Computed values

Crystal & Case & Method & Remark & Result \\
\hline
ML HfSe$_{2}$/ML Al$_{2}$Se$_{3}$ vdW heterostructure (Al$_{2}$Se$_{3}$ in the polar α-In$_{2}$Se$_{3}$ phase) & 1×1 polar layer strained to the 1×1 HfSe$_{2}$ lattice, with its polarization and tetrahedrally coordinated side toward the overlayer & rev-vdW-DF2 & not checked against measurements; rough, as the gap is nearly or fully closed & valence band maximum relative to the vacuum above -5.195 eV; conduction band minimum relative to the vacuum above -5.192 eV \\
a bilayer of GaSe-type Ga2SSe (Se-Ga-Ga-S from the bottom) on GaSe-type Ga2SSe (S-Ga-Ga-Se from the bottom) in AbbA BaaB stacking & sites lettered from the bottom, anions in capitals & HSE06 on r2SCAN+rVV10 geometries & not checked against measurements & valence band maximum relative to the vacuum above (at 0.17 of the way from Γ to K) -6.343 eV; share of the valence band maximum on layer 1 from the bottom 50 %; share of the valence band maximum on layer 2 from the bottom 50 %; conduction band minimum relative to the vacuum above (at M) -3.694 eV; share of the conduction band minimum on layer 1 from the bottom 50 %; share of the conduction band minimum on layer 2 from the bottom 50 % \\
an antiparallel bilayer of H-WTe2 on SnS2 in AbC BaB stacking & sites lettered from the bottom, anions in capitals, strained to a common lattice & DFT-LDA & not checked against measurements; rough, as the gap is nearly or fully closed & valence band maximum relative to the vacuum above -5.038 eV; conduction band minimum relative to the vacuum above -5.047 eV \\
antiparallel bilayer of GaSe-type AlS on GaS in AbbA CbbC stacking & bottom-up stacking notation, uppercase anions, strained into a commensurate 1×1 cell & DFT-LDA & not checked against measurements & valence band maximum relative to the vacuum above -6.097 eV; conduction band minimum relative to the vacuum above -4.423 eV \\